Calculated properties

r2SCAN ΔSCF on r2SCAN+rVV10 geometries predicts that a surface Al atom (bonded to F and 3 N; 1.8 Å below the adsorbate-free surface's top heavy atom; Al-F 1.80 Å, Al-N 1.88 Å) beside reacted HCl (split into Cl (on Al) and H (on F)) on F-covered AlN(0001) (3 F per 4 topmost Al) (coverage 1.00 per nm²) (remark: its lab check passed, but had no case like this; the slab has an unscreened polarization field; the slab's own field lowers the top's lines by roughly 0.55 eV against the substrate's; other products may be lower) has an Al 2p3/2 BE shift from the substrate signal of 0.52 eV and an initial-state part of BE(Al 2p3/2) − BE(substrate Al 2p3/2) of 0.19 eV.
RPBE ΔSCF on r2SCAN+rVV10 geometries predicts that a surface Al atom (bonded to 8 Ni and 6 Al, and to N of the adsorbate; 2.0 Å below the adsorbate-free surface's top heavy atom) beside adsorbed atomic N on pristine NiAl(110) (coverage 1.08 per nm²) (remark: its lab check passed, but had no case like this; a bond of the surface opens) has an Al 2p3/2 BE shift from the substrate signal of 0.40 eV.
HSE06 ΔSCF on r2SCAN+rVV10 geometries gives a surface Al atom (bonded to F and 4 O, and to N of the adsorbate; 1.7 Å below the adsorbate-free surface's top heavy atom) beside intact adsorbed pyridine on amorphous Al2O3 surface at a coverage of 7.2 F atoms per nm² (coverage 0.90 per nm²) (remark: its lab check passed, but had no case like this; one small patch, and a learned potential made the glass; the surface is metastable, as it has a lower form) an Al 2p3/2 BE shift from the substrate signal of 0.32 eV.
r2SCAN ΔSCF on r2SCAN+rVV10 geometries gives a surface Al atom (bonded to 6 Ru and 4 Al, and to Cl and Nb of the adsorbate; level with the adsorbate-free surface's top heavy atom) beside reacted NbCl5 (split into Cl3Nb (on Al and Ru) and 2 × Cl (on Al and Ru)) on pristine RuAl(110) (coverage 1.00 per nm²) (remark: its lab check passed, but had no case like this; other products may be lower) an Al 2p3/2 BE shift from the substrate signal of 0.83 eV, an initial-state part of BE(Al 2p3/2) − BE(substrate Al 2p3/2) of 0.89 eV and an Al 2p3/2 final-state shift vs. the substrate line of -0.06 eV.
RPBE ΔSCF on r2SCAN+rVV10 geometries gives an Al atom (bonded to F and 2 C, and to 2 Cu of the surface) of intact adsorbed AlMe2F on bare Cu(111) (coverage 1.14 per nm²) (remark: not checked against measurements) a core-level Al 2p3/2 binding-energy shift (relative to Al bonded to F and 2 C in gaseous AlMe2F, after adding the adsorbate-free surface's work function) of -3.18 eV.
HSE06 ΔSCF on r2SCAN+rVV10 geometries predicts that an Al atom (bonded to 3 C, and to O of the surface) of intact adsorbed AlEt3 on α-cristobalite SiO2(101) with 4.9 single silanols per nm² (coverage 0.61 per nm²) (remark: not checked against measurements) has a shift in Al 2p3/2 binding energy from that of Al bonded to 3 C in triethylaluminium vapour of -1.40 eV.